First-principles data

Formula; Symmetry; System; Theory; Remark; Result; experimental value
layered antiperovskite Li7O2Br3; I4/mmm; neutral Br vacancy (12-fold site), 24-atom cell, from the pure elements; r2SCAN+D3(BJ)-ATM; -; formation enthalpy 4.5 eV; -
tetragonal MnNi₂Zn; I4/mmm; (1 0 0) surface plane, 7.5 Å film; r2SCAN; -; net spin moment 1.2 Bohr magnetons per atom; -
Sc2TiZn6; P6/mmm; (10-10) surface, 19.2 Å film; PET-OMat-S (machine-learned potential); -; surface energy γ 1.3 J/m^2; -
orthorhombic SrGa₂Se₂Te₂; Cccm; -; TPSSh; -; "computed largest eigenvalue gap in the neighborhood of the Fermi level 1.733 eV; computed highest occupied to lowest unoccupied eigenvalue gap 1.733 eV"; -
InGa4N2As3; R3m; (11-20) surface, 7.4 Å film; PBEsol; -; ionization potential 4.9 eV; -
L10 VIr; -; (1 0 1) surface plane, 13.1 Å film; PET-OMat-S (machine-learned potential); -; surface energy γ 2.2 J/m^2; -
monoclinic LaY₅As₆; C2/m; -; PET-MAD-S 1.6 (machine-learned potential); -; volume 25 Å³ per atom; -
Mg2LaPd2; I4/mmm; -; rVV10; doubtful: it includes the strain energy of another functional's geometry; formation enthalpy -0.7 eV atom⁻¹; -
Pd4Cu5; I4/mmm; -; r2SCAN; -; average DOS within approximately ±0.2 eV of the Fermi level 0.484 states/eV per atom; -
triclinic NiPdF₁₀; P-1; -; rev-vdW-DF2; -; net spin moment 0.2 Bohr magnetons per atom; -
MgRhNiIn; F-43m; (110) surface, 8.8 Å film; HSE06; -; computed band gap 0.0 eV; -
orthorhombic SnGe₂Se₂Te; Cmc2₁; (0 1 0) surface plane, 9.1 Å film; HSE06; -; computed band gap 1.1 eV; -
TaN; P-62m; -; rSCAN; -; computed band gap 0.0 eV; band gap 0 eV (ε, hexagonal, a metal, no gap)
monoclinic Mg₃PdZn; C2/m; (1 1 0) surface plane, 8.7 Å film; r2SCAN+SOC; doubtful: it includes the strain energy of another functional's geometry; surface energy γ 0.9 J/m^2; -
tetragonal Sr₂Rh₃AgSb₄; P-4m2; neutral antisite Rh on the Sb sublattice (site 2 of 3), 30-atom cell; r2SCAN+SOC; -; average DOS within approximately ±0.4 eV of the Fermi level 0.613 states/eV per atom; -
Fe5Si3; P63/mcm; Au substituting for Si, 1 in 12; r2SCAN; -; "average DOS within approximately ±0.4 eV of the Fermi level 0.580 states/eV per atom; DOS spin polarization near EF -51.56 %; total spin moment ms of the cell 41.25 Bohr magnetons; largest single-site spin moment (m_max) 2.910 Bohr magnetons"; -